DFT results

Calculations on the O-Sc pair (O$_{\mathrm{i}}$–Sc$_{\mathrm{Si}}$) in 4H-SiC (No. 186) (4H polytype, charge -1, on the Si site with 4 C at 1.88 to 1.89 Å and the C site with 4 Si at 1.89 Å, atom: C with 1 O at 1.41 Å, 2 Si at 1.79 Å and 1 Sc at 2.16 Å, 1.4 Å from the defect) with HSE06 ΔSCF on r²SCAN geometries (remark: such values missed their lab check) yield a C 1s BE shift referenced to the same crystallographic site in the pristine host of -0.24 eV and a C 1s BE shift referenced to the mean over C sites in the pristine host of -0.21 eV.

With r²SCAN ΔSCF on r²SCAN+rVV10 geometries, we obtain for a C atom (in C8H21HfO4; bonded to 3 H and C; C-C 1.51 Å) of reacted Hf(OEt)4 (turned into C8H21HfO4 (with H from the slab, on Ru)) on Ru(0001), with a full layer of H in fcc hollows (coverage 0.63 per nm²) (remark: not checked against measurements; other products may be lower; the hole is probably overscreened in this small cell) a core-level C 1s binding-energy shift (relative to C bonded to 3 H and C in gaseous Hf(OEt)4, after adding the adsorbate-free surface's work function) of -0.03 eV and a final-state (screening) part of the C 1s shift (relative to C bonded to 3 H and C in gaseous Hf(OEt)4, after adding the adsorbate-free surface's work function) of -1.13 eV.